compound  system  method  remark  result
the reaction Ir(MeCp)(cod)* → Ir(MeCp)* + cod* on Ir(111) precovered with 5.6 CO per nm²  1.61 nm² cell, cod: 1,5-cyclooctadiene  harmonic transition-state theory on r2SCAN+rVV10//rev-vdW-DF2  the same calculation in rev-vdW-DF2 missed its lab check on clean surfaces' barriers; a lower path, on which other bonds change too, may exist; DFT didn't follow the whole path; may be too fast, as any rise to the separated fragments isn't counted  log10(kf/s⁻¹) at 200 °C -5.8; log10(kf/s⁻¹) at 300 °C -2.3; log10(kf/s⁻¹) at 400 °C 0.2; log₁₀ of the reaction probability per gas-surface collision at 300 °C, without blocking by the layer -8.9
reaction Rh(MeCp)(chd)* → Rh(chd)* + (MeCp)* on Rh(211) precovered with 11.2 H per nm²  1.78 nm² cell, chd: 1,3-cyclohexadiene  harmonic transition-state theory on rev-vdW-DF2  this method missed its lab check on clean surfaces' barriers; an adsorbate's ring lies on the surface, and has nearly left its metal; may be too fast, as any rise to the separated fragments isn't counted  log10(kf/s⁻¹) at 200 °C 10.5; log10(kf/s⁻¹) at 300 °C 11.0; log10(kf/s⁻¹) at 400 °C 11.3
step Ru(acac)2(CO)2* → Ru(CH3C(O)CHC(CH2)O)(acac)(CO)2* + H* on an Ru(0001) slab carrying 5.7 preadsorbed NH per nm²  1.59 nm² cell, acac: acetylacetonate  harmonic transition-state theory on rev-vdW-DF2  this method missed its lab check on clean surfaces' barriers; may be too fast, as any rise to the separated fragments isn't counted  log10(kf/s⁻¹) at 200 °C 12.3; log10(kf/s⁻¹) at 300 °C 12.4; log10(kf/s⁻¹) at 400 °C 12.5
surface reaction CH3C(CH)N_ads → CH2C(CH)N_ads + H_ads on CoSi2(110), Co/Si termination  -  harmonic transition-state theory on rev-vdW-DF2  this method missed its lab check on barriers  log10(kf/s⁻¹) at 200 °C 3.6; log10(kf/s⁻¹) at 300 °C 5.2; log10(kf/s⁻¹) at 400 °C 6.3; common logarithm of the rate constant of the back reaction in s⁻¹ per site, at 300 °C and unit coverages 5.2